First-principles data

Formula; Symmetry; Case; Method; Remark; Result
cubic Ta; Im-3m, no. 229; migration of the sulfur interstitial; RPBE + harmonic transition-state theory on rescaled r²SCAN geometries and vibrations; not checked against measurements; "log₁₀[D(100 °C)/(m² s⁻¹)] -21.9; log₁₀[D(400 °C)/(m² s⁻¹)] -15.1; log₁₀[D(800 °C)/(m² s⁻¹)] -12.0; apparent activation energy of the diffusion coefficient at 400 °C 1.12 eV; common logarithm of the diffusion frequency factor D₀ in m²/s at 400 °C -6.7"
tetragonal RuO2; P42/mnm, no. 136; migration of the carbon interstitial, along the [001] axis of maximum diffusivity; r²SCAN + harmonic transition-state theory; "not checked against measurements; run without spin, though r2SCAN would give the crystal moments; one hop wasn't confirmed by a DFT saddle, so a barrier may be higher; most of the impurity would be trapped at vacancies, so a measured diffusivity would be lower"; "log₁₀[D(100 °C)/(m² s⁻¹)] -20.6; log₁₀[D(400 °C)/(m² s⁻¹)] -14.5; log₁₀[D(800 °C)/(m² s⁻¹)] -11.7; apparent activation energy of the diffusion coefficient at 400 °C 1.01 eV; common logarithm of the diffusion frequency factor D₀ in m²/s at 400 °C -6.9"
one chlorine atom introduced into the amorphous Ti35Al15N50 structure; -; averaged over structural models, excluding tunneling; r²SCAN + harmonic transition-state theory; "not checked against measurements; the glass itself settled at a site, which makes this unsure; the glass itself settled at a saddle, which makes this unsure; a cell of the glass isn't fully settled; the settled glass's own saddles weren't calculated, which makes the barrier unsure; a most stable site has a host atom moved to another place, and a lower one may have been missed; one hop may have a higher saddle; an unconverged hop may be higher; leaves out a cell with no converged saddle; for H in metallic glasses such barriers are mostly above the measured ones; a learned potential made the glass; may be off by several orders of magnitude"; "diffusion coefficient at 25 °C as log₁₀(D/(m²/s)) -76.9; diffusion coefficient at 100 °C as log₁₀(D/(m²/s)) -62.8; diffusion coefficient at 400 °C as log₁₀(D/(m²/s)) -37.9"
tetragonal Ru2Al3; I4/mmm, no. 139; migration of the phosphorus interstitial, easiest diffusion direction, lying in (001); r²SCAN + harmonic transition-state theory; "not checked against measurements; most of the impurity would be trapped at vacancies, so a measured diffusivity would be lower"; "log₁₀[D(100 °C)/(m² s⁻¹)] -23.1; log₁₀[D(400 °C)/(m² s⁻¹)] -15.6; log₁₀[D(800 °C)/(m² s⁻¹)] -12.1; apparent activation energy of the diffusion coefficient at 400 °C 1.24 eV; common logarithm of the diffusion frequency factor D₀ in m²/s at 400 °C -6.3"